We ran ωB97M-V//ωB97X-D3(BJ) on gaseous BCl3(NH3) (name: amminetrichloroboron) and found that its positive-ion energy change on relaxing from the neutral's geometry is -0.48 eV.
When (cyclopentadienyl)indium adsorbed on a full inhibitor layer of (dimethylamino)trimethylsilane (bound by SiMe3(NMe2) + H* → SiC3H9* + C2H7N; 2.8 per nm²), less one molecule per cell, on amorphous SiO₂ film surface with an areal OH density of 4.1/nm² (10 Pa gas pressure, 1.45 nm² cell) is calculated with transition-state theory on optB88-vdW//r2SCAN+rVV10 (remark: not checked against measurements; one patch of a glass that a learned potential made; the slab has a lower form; with estimated vibrations), the log10 of the equilibrium fractional coverage by the intact molecule at 250 °C, ignoring reactions is -5.7.
We ran r2SCAN on r2SCAN+rVV10 geometries on a C atom (bonded to O and W; one of 5 alike) of intact adsorbed W(CO)6 on OH-terminated m-HfO₂(1̄11) (terminal OH: 2.3 nm⁻², bridging OH: 2.3 nm⁻²) (surface concentration Γ = 0.76 nm⁻²) (remark: a bond of the surface opens) and found that its Bader effective charge of carbon in the ground state is 0.75 e, its C Bader charge (core-hole state, incl. hole charge) is 0.17 e, its Bader electrons gained by the adsorbate upon core-hole creation (overestimates the charge transfer) is 0.18 and its initial-state C 1s CLS range over like atoms (max − min) is 0.52 eV.
We ran r2SCAN + T-matrix and Boltzmann transport on an iron interstitial (Feᵢ) in cubic BAs (defect conc. 1E20/cm³, zero charge, 2 unpaired e⁻) (remark: this method missed its lab check; leaves out scattering by the defect's spin or reorientation) and found that its loss of lattice thermal conductivity (LTC) at 300 K is 90 % and its additional thermal resistivity at 300 K is 6.3 m K/kW.
We ran r2SCAN ΔSCF on r2SCAN+rVV10 geometries on a surface Ti atom (bonded to 5 N, and to C of the adsorbate; 0.1 Å above the adsorbate-free surface's top heavy atom) beside intact adsorbed butanal on pristine TiN(100) (surface concentration Γ = 0.86 nm⁻²) (remark: its lab check passed, but had no case like this; its calibration, in a metal, may not carry over) and found that its binding energy of the Ti 2p3/2 photoemission line (zero at the Fermi level, calibrated using one measured line) is 455.00 eV.
We ran r2SCAN+rVV10//rev-vdW-DF2 on the step in which adsorbed CH₃C(CH₂)CH₂ and adsorbed O react to give adsorbed CH₃C(CH)CH₂ and adsorbed OH on W(110) (remark: the same calculation in rev-vdW-DF2 missed its lab check) and found that its activation barrier with respect to the separately adsorbed reactants is 1.49 eV.
We ran HSE06 hybrid DFT on SrCu₂Sn₂ (C2/m) (structure optimized with r2SCAN, axes chosen so that a > c > b) and found that its ρλ (constant λ, from direction-averaged σ) is 16.0 ×10⁻¹⁶ Ω m².
We ran PBE0-D3(BJ) on the gas-phase reaction As(NHMe)3 → AsH(NHMe)2 + HN=CH2 and found that its absolute value of the TS imaginary frequency is 578 cm-1, its C···H separation in the TS structure for the bond undergoing scission is 1.356 Å, its As···N separation in the TS structure for the bond undergoing scission is 2.501 Å and its d(As-H) of the forming bond in the transition state is 1.826 Å.
When gaseous NbO(NH2) (name: amidooxoniobium) is calculated with binary-encounter-Bethe (BEB) theory on Hartree-Fock orbitals with an ωB97M-V threshold (remark: not checked against measurements; Hartree-Fock's electronic state may differ from DFT's), the maximum total ionisation cross section by electron impact is 8.81 Å² and the electron energy at the ionization cross section maximum is 76 eV.
We ran r2SCAN meta-GGA on a Zn atom (bonded to 5 O at 1.91 to 2.45 Å) in amorphous InGaZnO4 (cooled at 3 K/ps) (defect-free, quenched sample 1) (remark: such values missed their lab check; a learned potential made the glass; the sign means little, as η is near 1) and found that its ⁶⁷Zn C_Q is 18.6 MHz and its asymmetry parameter η of the electric field gradient tensor is 0.99.
When polar orthorhombic Hf₀.₅Zr₀.₅O₂ (space group 29) with cation-site Mg at 3.12% and compensating O vacancies on 1.56% of the O sublattice ((001)-oriented film at -2% epitaxial strain, biaxial, one Zr₁₆Hf₁₅MgO₆₃ special quasirandom structure, uniform switching through the t-phase) is calculated with HSE06 on r2SCAN+rVV10 geometries, the calculated electronic band gap (at the transition state) is 5.60 eV.
When the gas-phase reaction ZrCp(NMe2)3 → Zr(NMe2)3 + Cp is calculated with ωB97M(2)//PBE0-D3(BJ) (remark: not checked against measurements), the bond dissociation enthalpy, ΔH_298 is 418.3 kJ mol⁻¹.
We ran DFT-LDA on wurtzite GaN with Zn on 16.7% of the cation sites and Hf on 16.7% of the cation sites ((0001) film at +2% biaxial strain, one quasi-random Ga32Zn8Hf8N48 cell, single domain) (remark: not checked against measurements) and found that its piezoelectric coefficient e33 is 2.41 C/m2, its piezoelectric coefficient e31 is -0.38 C/m2, its piezoelectric coefficient e15 is -0.19 C/m2 and its effective piezoelectric stress coefficient e31,f of a clamped film is -1.54 C/m2.
When an adsorbed Bi 4-mer on O-modified Ru(0001) (2×2 adlayer, θ = 1/4, hcp threefold sites) (lowest-energy flat-lying configuration) is calculated with r2SCAN+rVV10 (remark: the slab's magnetism may be an artefact), the minimum Bi-Bi interatomic distance in the cluster is 3.19 Å, the closest contact with a surface Ru atom is 2.63 Å, the cluster net charge from Bader analysis is 0.95 e, the cluster-projected net spin moment, Hirshfeld scheme is 0.0 Bohr magnetons and the cluster/support interaction energy with the isolated cluster kept at its adsorbed geometry (positive for attraction) is 10.55 eV.
We ran HSE06-D3(BJ)//r2SCAN+rVV10 on the etch step (*N)2(*NH)Si(NH2) + HF(g) + HF(g) → (*N)(*NH)SiF(NH2) + *NH + HF(g) (HF breaking the Si-N back bond (to *N), with a second HF as the proton's relay) on a-Si₃N₄ with 4.3 NH₂/nm² and 4.3 NH/nm² (scission of the 1.81 Å bond at the Si with starting Si-N bonds of 1.71, 1.71, 1.81 and 1.85 Å, in-plane cell area 1.16 nm²) (remark: one patch of a glass that a learned potential made; one site of one small amorphous model; the surface is metastable, as it has a lower form) and found that its calculated HOMO–LUMO gap of the thin slab before the step, including surface states is 4.34 eV, its energy of the highest occupied state of the initial slab, referenced to vacuum is -5.17 eV and its slab LUMO energy vs. vacuum before the reaction step is -0.83 eV.
When the gas-phase dissociative ionization e⁻ + IrCp(CO)(CNMe) → Ir(CO)(CNMe) + Cp⁺ + 2 e⁻ (CNMe: methyl isocyanide) is calculated with B2GP-PLYP-D3(BJ)//ωB97X-D3(BJ) (remark: not checked against measurements), the 0 K thermochemical threshold energy is 12.29 eV.